With HISS, we obtain for interstitial tungsten in monoclinic HfO₂ [P2₁/c, No. 14] (total magnetic moment 0 μB for q = +2 and 1 μB for q = +1) (remark: such values missed their lab check) a lattice relaxation energy in charge state +2, starting from the relaxed structure of charge state +1 of 1.28 eV, a Huang–Rhys factor in charge state +2, starting from the geometry of charge state +1 of 49, an effective phonon frequency ħΩ for charge state +2 in the +2/+1 configuration coordinate diagram of 22 meV, a lattice relaxation energy in charge state +1, starting from the relaxed structure of charge state +2 of 1.55 eV, a Huang–Rhys factor in charge state +1, starting from the geometry of charge state +2 of 72 and an effective phonon frequency ħΩ for charge state +1 in the +2/+1 configuration coordinate diagram of 19 meV.
With DD-r2SCAN, we obtain for a fluorine atom occupying an oxygen lattice site paired with interstitial hydrogen in α-Al₂O₃ [R3̄c, No. 167] (spin-polarized, total moment 1 μB at charge state -1 and 0 μB at charge state -2, not the lowest-energy structure but a metastable one at charge state -1) (remark: one charge is never the lowest (negative U); it has rearranged away from the named sites; such values missed their lab check) a lattice relaxation energy in charge state -1, starting from the relaxed structure of charge state -2 of 2.28 eV, a Huang–Rhys factor in charge state -1, starting from the geometry of charge state -2 of 56, an effective phonon frequency ħΩ for charge state -1 in the -1/-2 configuration coordinate diagram of 36 meV, a lattice relaxation energy in charge state -2, starting from the relaxed structure of charge state -1 of 2.21 eV, a Huang–Rhys factor in charge state -2, starting from the geometry of charge state -1 of 47 and an effective phonon frequency ħΩ for charge state -2 in the -1/-2 configuration coordinate diagram of 42 meV.
Calculations on a tantalum atom occupying a hafnium lattice site paired with interstitial hydrogen in hafnium zirconium oxide HfZrO₄ [Pc, No. 7] (spin-polarized, total moment 1 μB at charge state -1 and 0 μB at charge state -2, not the lowest-energy structure but a metastable one at charge state -1) with HISS (remark: a lower electronic state was found; such values missed their lab check) yield a lattice relaxation energy in charge state -1, starting from the relaxed structure of charge state -2 of 1.31 eV, a Huang–Rhys factor in charge state -1, starting from the geometry of charge state -2 of 55, an effective phonon frequency ħΩ for charge state -1 in the -1/-2 configuration coordinate diagram of 20 meV, a lattice relaxation energy in charge state -2, starting from the relaxed structure of charge state -1 of 1.40 eV, a Huang–Rhys factor in charge state -2, starting from the geometry of charge state -1 of 47 and an effective phonon frequency ħΩ for charge state -2 in the -1/-2 configuration coordinate diagram of 26 meV.
Calculations on interstitial Si in 3C-SiC [F-43m] (net spin 1 μB at charge +1 and 0 μB at charge 0) with DD-r2SCAN (remark: one charge is never the lowest (negative U); such values missed their lab check) yield a lattice relaxation energy in charge state +1, starting from the relaxed structure of charge state 0 of 0.33 eV, a Huang–Rhys factor in charge state +1, starting from the geometry of charge state 0 of 4.5, an effective phonon frequency ħΩ for charge state +1 in the +1/0 configuration coordinate diagram of 65 meV, a lattice relaxation energy in charge state 0, starting from the relaxed structure of charge state +1 of 0.30 eV, a Huang–Rhys factor in charge state 0, starting from the geometry of charge state +1 of 4.2 and an effective phonon frequency ħΩ for charge state 0 in the +1/0 configuration coordinate diagram of 63 meV.
With DFT-HSE06, we obtain for N on O's site in monoclinic ZrO2 [P21/c] (on the O site with 4 Zr neighbours at a mean 2.21 Å, net spin 1 μB at charge 0 and 0 μB at charge -1, in a metastable form at charge 0) (remark: one charge is never the lowest (negative U); such values missed their lab check) a lattice relaxation energy in charge state 0, starting from the relaxed structure of charge state -1 of 1.07 eV, a Huang–Rhys factor in charge state 0, starting from the geometry of charge state -1 of 27, an effective phonon frequency ħΩ for charge state 0 in the 0/-1 configuration coordinate diagram of 34 meV, a lattice relaxation energy in charge state -1, starting from the relaxed structure of charge state 0 of 1.24 eV, a Huang–Rhys factor in charge state -1, starting from the geometry of charge state 0 of 27 and an effective phonon frequency ħΩ for charge state -1 in the 0/-1 configuration coordinate diagram of 41 meV.
With DFT-HSE06, we obtain for a nitrogen atom occupying an oxygen lattice site paired with interstitial hydrogen in bixbyite In₂O₃ [Ia3̄, No. 206] (spin-polarized, total moment 1 μB at charge state +1 and 0 μB at charge state 0, not the lowest-energy structure but a metastable one at charge state 0) (remark: one charge is never the lowest (negative U); such values missed their lab check) a lattice relaxation energy in charge state +1, starting from the relaxed structure of charge state 0 of 0.95 eV, a Huang–Rhys factor in charge state +1, starting from the geometry of charge state 0 of 29, an effective phonon frequency ħΩ for charge state +1 in the +1/0 configuration coordinate diagram of 28 meV, a lattice relaxation energy in charge state 0, starting from the relaxed structure of charge state +1 of 1.14 eV, a Huang–Rhys factor in charge state 0, starting from the geometry of charge state +1 of 29 and an effective phonon frequency ħΩ for charge state 0 in the +1/0 configuration coordinate diagram of 36 meV.
With HISS, we obtain for Zr on Ga's site next to a vacancy of O in beta-Ga2O3 [C2/m] (on the Ga site with 6 O neighbours at a mean 2.00 Å and the O site with 3 Ga neighbours at a mean 1.87 Å, net spin 0 μB at charge +1 and 1 μB at charge 0) (remark: the pair isn't bound at some charges; such values missed their lab check) a lattice relaxation energy in charge state +1, starting from the relaxed structure of charge state 0 of 1.30 eV, a Huang–Rhys factor in charge state +1, starting from the geometry of charge state 0 of 51, an effective phonon frequency ħΩ for charge state +1 in the +1/0 configuration coordinate diagram of 21 meV and an effective phonon frequency ħΩ for charge state 0 in the +1/0 configuration coordinate diagram of 26 meV.